Computed values

MoOF2 adsorbed on Mo(111)
functional: rev-vdW-DF2
ΔE_ZPE upon adsorption: 0.04 eV
net Bader charge of the adsorbate: -1.53 e
work function change upon adsorption at one adsorbate per 1.2 nm²: 0.41 eV
wavenumber of the stiffest harmonic adsorbate mode: 530 cm-1

SiBr3CH3* on Si-terminated TiSi2(021) (C49 phase, cell with a < c < b)
functional: rev-vdW-DF2
ΔE_ZPE upon adsorption: 0.01 eV
net Bader charge of the adsorbate: -0.03 e
work function change upon adsorption at one adsorbate per 1.36 nm²: 0.00 eV
wavenumber of the stiffest harmonic adsorbate mode: 3035 cm-1

EtCpH adsorbed on Co/Si-terminated CoSi2(110), EtCpH: 1-ethylcyclopentadiene
functional: rev-vdW-DF2
ΔE_ZPE upon adsorption: 0.01 eV
net Bader charge of the adsorbate: -2.25 e
work function change upon adsorption at one adsorbate per 1.21 nm²: -0.69 eV
wavenumber of the stiffest harmonic adsorbate mode: 3013 cm-1

TiF3 adsorbed at the Al-terminated γ-TiAl(110) surface
functional: rev-vdW-DF2
ΔE_ZPE upon adsorption: 0.03 eV
net Bader charge of the adsorbate: -1.45 e
work function change upon adsorption at one adsorbate per 1.37 nm²: 0.12 eV
wavenumber of the stiffest harmonic adsorbate mode: 474 cm-1

C2H6 adsorbed on the Al/Sc-terminated Al3Sc(111) surface
functional: rev-vdW-DF2
ΔE_ZPE upon adsorption: 0.01 eV
net Bader charge of the adsorbate: -0.08 e
work function change upon adsorption at one adsorbate per 1.16 nm²: -0.28 eV
wavenumber of the stiffest harmonic adsorbate mode: 3012 cm-1

Al(CH3)Cl2 on Ru(0001)
functional: rev-vdW-DF2
remark: a bond is so stretched that an adsorbate may be little more than its pieces; some starts fell apart, so it may be short-lived
ΔE_ZPE upon adsorption: 0 eV
net Bader charge of the adsorbate: 0.11 e
work function change upon adsorption at one adsorbate per 1.02 nm²: -0.45 eV
wavenumber of the stiffest harmonic adsorbate mode: 3028 cm-1

CH3C(CH3)O on Cu(111)
functional: rev-vdW-DF2
ΔE_ZPE upon adsorption: 0.02 eV
net Bader charge of the adsorbate: -0.01 e
work function change upon adsorption at one adsorbate per 0.9 nm²: -1.49 eV
wavenumber of the stiffest harmonic adsorbate mode: 3062 cm-1

Al(CH3)Cl2 on W(110)
functional: rev-vdW-DF2
remark: some starts fell apart, so it may be short-lived
ΔE_ZPE upon adsorption: 0.01 eV
net Bader charge of the adsorbate: -0.24 e
work function change upon adsorption at one adsorbate per 1.14 nm²: -0.14 eV
wavenumber of the stiffest harmonic adsorbate mode: 3024 cm-1

H2 adsorbed on the Al/Co-terminated CoAl(110) surface
functional: rev-vdW-DF2
remark: some starts fell apart, so it may be short-lived
ΔE_ZPE upon adsorption: 0.03 eV
net Bader charge of the adsorbate: -0.02 e
work function change upon adsorption at one adsorbate per 0.91 nm²: -0.01 eV
wavenumber of the stiffest harmonic adsorbate mode: 4266 cm-1

SiF3N(CH3)2 adsorbate on the silicon-terminated (112) face of tetragonal-phase MoSi2
functional: rev-vdW-DF2
ΔE_ZPE upon adsorption: 0.03 eV
net Bader charge of the adsorbate: -0.05 e
work function change upon adsorption at one adsorbate per 1.24 nm²: -0.73 eV
wavenumber of the stiffest harmonic adsorbate mode: 3028 cm-1

IrF5 adsorbed on Ir(211)
functional: rev-vdW-DF2
ΔE_ZPE upon adsorption: 0.01 eV
net Bader charge of the adsorbate: -1.23 e
work function change upon adsorption at one adsorbate per 1.09 nm²: 1.06 eV
wavenumber of the stiffest harmonic adsorbate mode: 568 cm-1

cyclo[CH2CH2CH2CH2CH2CH2] ring on the Ru/Si termination of CsCl-type RuSi(110)
functional: rev-vdW-DF2
ΔE_ZPE upon adsorption: -0.05 eV
net Bader charge of the adsorbate: 0.01 e
work function change upon adsorption at one adsorbate per 0.97 nm²: -0.67 eV
wavenumber of the stiffest harmonic adsorbate mode: 2963 cm-1

HBr adsorbed on Si-terminated ZrSi2(021) (axes c < a < b)
functional: rev-vdW-DF2
remark: some starts fell apart, so it may be short-lived
ΔE_ZPE upon adsorption: 0.03 eV
net Bader charge of the adsorbate: -0.08 e
work function change upon adsorption at one adsorbate per 0.92 nm²: -0.40 eV
wavenumber of the stiffest harmonic adsorbate mode: 2142 cm-1

Ni(CO)4 adsorbed on the Ni/Si-terminated NiSi(111) surface
functional: rev-vdW-DF2
remark: some starts fell apart, so it may be short-lived
ΔE_ZPE upon adsorption: 0 eV
net Bader charge of the adsorbate: -2.30 e
work function change upon adsorption at one adsorbate per 1.16 nm²: 0.13 eV
wavenumber of the stiffest harmonic adsorbate mode: 2069 cm-1

SiF2 adsorbed on δ-Ni2Si(100) (b < a < c setting) with Ni termination
functional: rev-vdW-DF2
ΔE_ZPE upon adsorption: 0.05 eV
net Bader charge of the adsorbate: 0.21 e
work function change upon adsorption at one adsorbate per 1.05 nm²: 0.63 eV
wavenumber of the stiffest harmonic adsorbate mode: 833 cm-1

AlH2Cp adsorbed on Al/Rh-terminated RhAl(110)
functional: rev-vdW-DF2
remark: some starts fell apart, so it may be short-lived
ΔE_ZPE upon adsorption: -0.01 eV
net Bader charge of the adsorbate: -0.01 e
work function change upon adsorption at one adsorbate per 1.01 nm²: -0.66 eV
wavenumber of the stiffest harmonic adsorbate mode: 3091 cm-1

SiBr3CH3 surface species on a NbSi2(10-12) slab with silicon termination
functional: rev-vdW-DF2
ΔE_ZPE upon adsorption: 0.01 eV
net Bader charge of the adsorbate: -0.01 e
work function change upon adsorption at one adsorbate per 1.53 nm²: -0.39 eV
wavenumber of the stiffest harmonic adsorbate mode: 3033 cm-1

Zn(C2H5)2 on Ni(111)
functional: rev-vdW-DF2
remark: some starts fell apart, so it may be short-lived
ΔE_ZPE upon adsorption: -0.07 eV
net Bader charge of the adsorbate: 0.01 e
work function change upon adsorption at one adsorbate per 0.85 nm²: -0.93 eV
wavenumber of the stiffest harmonic adsorbate mode: 2979 cm-1

MeCpH adsorbed on Si-terminated PtSi(011) (axes b < a < c), MeCpH: 1-methylcyclopentadiene
functional: rev-vdW-DF2
ΔE_ZPE upon adsorption: 0.07 eV
net Bader charge of the adsorbate: -1.05 e
work function change upon adsorption at one adsorbate per 1.58 nm²: -0.47 eV
wavenumber of the stiffest harmonic adsorbate mode: 3101 cm-1

Al(CH3)3 adsorbed on Al-terminated RuAl(100)
functional: rev-vdW-DF2
ΔE_ZPE upon adsorption: 0.05 eV
net Bader charge of the adsorbate: -0.35 e
work function change upon adsorption at one adsorbate per 1.07 nm²: 0.02 eV
wavenumber of the stiffest harmonic adsorbate mode: 3002 cm-1

Ti(CH3)2Cp2 adsorbed on Al-terminated Al3Ti(110)
functional: rev-vdW-DF2
remark: some starts fell apart, so it may be short-lived
ΔE_ZPE upon adsorption: 0.02 eV
net Bader charge of the adsorbate: -0.08 e
work function change upon adsorption at one adsorbate per 1.87 nm²: -0.55 eV
wavenumber of the stiffest harmonic adsorbate mode: 3163 cm-1

CH3C(CH3)NH adsorbed on Rh(111)
functional: rev-vdW-DF2
ΔE_ZPE upon adsorption: 0 eV
net Bader charge of the adsorbate: -0.27 e
work function change upon adsorption at one adsorbate per 1.01 nm²: -0.80 eV
wavenumber of the stiffest harmonic adsorbate mode: 3265 cm-1

Al(CH3CH(CH2)CH3)F2 adsorbed on Al/Ir-terminated IrAl(110)
functional: rev-vdW-DF2
ΔE_ZPE upon adsorption: 0.01 eV
net Bader charge of the adsorbate: -0.30 e
work function change upon adsorption at one adsorbate per 1.02 nm²: -0.14 eV
wavenumber of the stiffest harmonic adsorbate mode: 3001 cm-1